Computed values

With BEEF-vdW, we obtain for the (110) face of Ti$_3$SiO (Cmcm) (11.9 Å slab) a calculated VBM–CBM gap of 0.0 eV.
Calculations on Re$_{\mathrm{Mg}}$ (4-fold site) in Mg$_2$SiO$_4$ (dimagnesium silicate) (Cmc2$_1$) (substituted fraction x = 1/12) with DFT-r2SCAN yield a M$_{tot}$ per cell of 3 μB.
With r2SCANh, we obtain for Cd$_{\mathrm{Hg}}^{0}$ (site 2 of 2) in CdHg$_2$Zn$_3$Te$_6$ (cadmium mercury zinc telluride) (Cm) (36-atom simulation cell) a calculated largest eigenvalue gap in the neighborhood of the Fermi level of 1.312 eV and a calculated ε(lowest unoccupied) − ε(highest occupied) of 1.312 eV.
Calculations on the (010) face of orthorhombic-I hafnium(IV) oxide (Pbca) (5.0 Å slab) with DFT-HSE06 yield a specific surface energy of 1.8 J/m2.
Calculations on Ca2Bi2O7 (Imma) with SevenNet-0 (machine-learned potential) yield a volume of 15 Å3/atom.
With DFT-PBEsol, we obtain for In$_2$Ga$_2$AlN$_5$ (indium gallium aluminum nitride) (C2) (remark: doubtful) a static relative permittivity of 12.
Calculations on a neutral Ca-on-In antisite in CaInGe (P63/mmc) (36-atom cell, from the pure elements) with DFT-r2SCAN yield a defect formation energy of 0.3 eV.
With rVV10, we obtain for a sheet of SbSeCl (P3m1) (2 layers) (remark: doubtful) an electron affinity of 4.6 eV.